[ωB97M-V//PBE0-D3(BJ)] gas-phase reaction TaF4(SH) → TaF4 + SH (remark: not checked against measurements): enthalpy of bond dissociation at 298 K = 324.3 kJ mol⁻¹, Gibbs free energy of reaction at 298 K and 1 bar = 279 kJ mol⁻¹, Gibbs free energy of reaction at 500 K and 1 bar = 248 kJ mol⁻¹, Gibbs free energy of reaction at 700 K and 1 bar = 217 kJ mol⁻¹
[ωB97M-V//PBE0-D3(BJ)] gas-phase reaction CoCl(CO)4 → CoCl(CO)3 + CO (remark: this method missed its lab check; unsure, as CCSD(T) disagrees; a ground state's spin is unsure): enthalpy of bond dissociation at 298 K = 1.1 kJ mol⁻¹, Gibbs free energy of reaction at 298 K and 1 bar = -52 kJ mol⁻¹, Gibbs free energy of reaction at 500 K and 1 bar = -88 kJ mol⁻¹, Gibbs free energy of reaction at 700 K and 1 bar = -124 kJ mol⁻¹
[ωB97M-V//PBE0-D3(BJ)] gas-phase reaction MgCp(OtBu) → MgCp + OtBu (remark: not checked against measurements): enthalpy of bond dissociation at 298 K = 407.4 kJ mol⁻¹, Gibbs free energy of reaction at 298 K and 1 bar = 356 kJ mol⁻¹, Gibbs free energy of reaction at 500 K and 1 bar = 318 kJ mol⁻¹, Gibbs free energy of reaction at 700 K and 1 bar = 280 kJ mol⁻¹
[ωB97M(2)//PBE0-D3(BJ)] gas-phase reaction Se(NMe2) → Se + NMe2 (remark: not checked against measurements): enthalpy of bond dissociation at 298 K = 250.6 kJ mol⁻¹
[r²SCAN-D4//PBE0-D3(BJ)] gas-phase reaction B(GeH3)Cl2 → BCl2 + GeH3 (remark: not checked against measurements): enthalpy of bond dissociation at 298 K = 311.4 kJ mol⁻¹
[ωB97M-V//PBE0-D3(BJ)] gas-phase reaction Ge(iPrCp)2 → Ge(iPrCp) + iPrCp (remark: not checked against measurements): enthalpy of bond dissociation at 298 K = 266.4 kJ mol⁻¹, Gibbs free energy of reaction at 298 K and 1 bar = 201 kJ mol⁻¹, Gibbs free energy of reaction at 500 K and 1 bar = 154 kJ mol⁻¹, Gibbs free energy of reaction at 700 K and 1 bar = 108 kJ mol⁻¹
[PBE0-D3(BJ)] the gas-phase reaction NbF3 → NbF2 + F (remark: not checked against measurements; a ground state's spin is unsure): enthalpy of bond dissociation at 298 K = 541.0 kJ mol⁻¹, reaction entropy at a temperature of 298 K and a pressure of 1 bar = 119 J/(mol K)
[ωB97M(2)//PBE0-D3(BJ)] the gas-phase reaction MnCp(vtms)(CO)2 → MnCp(vtms)(CO) + CO, vtms: vinyltrimethylsilane (remark: this method missed its lab check; the functionals disagree widely; far from the other functionals): enthalpy of bond dissociation at 298 K = 259.5 kJ mol⁻¹
[CCSD(T)//PBE0-D3(BJ)] gas-phase reaction PH2(vinyl) → PH2 + vinyl (remark: not checked against measurements): enthalpy of bond dissociation at 298 K = 334.5 kJ mol⁻¹
[CCSD(T)//PBE0-D3(BJ)] gas-phase reaction Zn(NMe2)(OiPr) → Zn(OiPr) + NMe2 (remark: not checked against measurements): enthalpy of bond dissociation at 298 K = 298.7 kJ mol⁻¹
[r²SCAN-D4//PBE0-D3(BJ)] gas-phase reaction Mo(CO)5(PF3) → Mo(CO)5 + PF3 (remark: this method missed its lab check): enthalpy of bond dissociation at 298 K = 153.6 kJ mol⁻¹
[CCSD(T)//PBE0-D3(BJ)] gas-phase reaction Mn(MeCp)(CO)3 → Mn(MeCp)(CO)2 + CO (remark: a ground state's spin is unsure): enthalpy of bond dissociation at 298 K = 228.8 kJ mol⁻¹
[ωB97M-V//PBE0-D3(BJ)] gas-phase reaction Cu(hfac)(PF3) → Cu(hfac) + PF3, hfac: hexafluoroacetylacetonato (remark: this method missed its lab check): enthalpy of bond dissociation at 298 K = 129.1 kJ mol⁻¹, Gibbs free energy of reaction at 298 K and 1 bar = 83 kJ mol⁻¹, Gibbs free energy of reaction at 500 K and 1 bar = 48 kJ mol⁻¹, Gibbs free energy of reaction at 700 K and 1 bar = 15 kJ mol⁻¹
[ωB97M(2)//PBE0-D3(BJ)] the gas-phase reaction Ga(dmamp)3 → Ga(dmamp)2 + dmamp, dmamp: 1-dimethylamino-2-methyl-2-propoxo (remark: not checked against measurements): enthalpy of bond dissociation at 298 K = 403.5 kJ mol⁻¹
[ωB97M(2)//PBE0-D3(BJ)] gas-phase reaction RhCp(C4H6) → RhCp + butadiene, C4H6: butadiene (remark: not checked against measurements): enthalpy of bond dissociation at 298 K = 366.3 kJ mol⁻¹
[ωB97M(2)//PBE0-D3(BJ)] the gas-phase reaction Sn(SiH3)Cl3 → SnCl3 + SiH3: enthalpy of bond dissociation at 298 K = 274.9 kJ mol⁻¹
[PBE0-D3(BJ)] gas-phase reaction Sc(nPr)Cl2 → ScCl2 + nPr (remark: not checked against measurements): enthalpy of bond dissociation at 298 K = 275.9 kJ mol⁻¹, reaction entropy at a temperature of 298 K and a pressure of 1 bar = 185 J/(mol K)
[r²SCAN-D4//PBE0-D3(BJ)] gas-phase reaction AlCl3(NH2Me) → AlCl3 + MeNH2 (remark: this method missed its lab check): enthalpy of bond dissociation at 298 K = 174.4 kJ mol⁻¹
[PBE0-D3(BJ)] gas-phase reaction Ge(NMe2)2 → Ge(NMe2) + NMe2 (remark: not checked against measurements): enthalpy of bond dissociation at 298 K = 272.2 kJ mol⁻¹, reaction entropy at a temperature of 298 K and a pressure of 1 bar = 187 J/(mol K)
[CCSD(T)//PBE0-D3(BJ)] gas-phase reaction Sn(vinyl)Cl3 → SnCl3 + vinyl (remark: not checked against measurements): enthalpy of bond dissociation at 298 K = 314.3 kJ mol⁻¹
[ωB97M(2)//PBE0-D3(BJ)] the gas-phase reaction InMe2(OSiH3) → InMe2 + OSiH3 (remark: not checked against measurements): enthalpy of bond dissociation at 298 K = 425.4 kJ mol⁻¹
[CCSD(T)//PBE0-D3(BJ)] gas-phase reaction AgCl(SMe2) → AgCl + Me2S (remark: not checked against measurements): enthalpy of bond dissociation at 298 K = 132.2 kJ mol⁻¹
[CCSD(T)//PBE0-D3(BJ)] gas-phase reaction Zr(OMe)4(PMe3) → Zr(OMe)4 + PMe3 (remark: not checked against measurements): enthalpy of bond dissociation at 298 K = 43.9 kJ mol⁻¹
[ωB97M-V//PBE0-D3(BJ)] the gas-phase reaction Cu(hfac)(NCMe) → Cu(hfac) + MeCN, NCMe: acetonitrile, hfac: hexafluoroacetylacetonato (remark: this method missed its lab check): enthalpy of bond dissociation at 298 K = 125.7 kJ mol⁻¹, Gibbs free energy of reaction at 298 K and 1 bar = 90 kJ mol⁻¹, Gibbs free energy of reaction at 500 K and 1 bar = 63 kJ mol⁻¹, Gibbs free energy of reaction at 700 K and 1 bar = 36 kJ mol⁻¹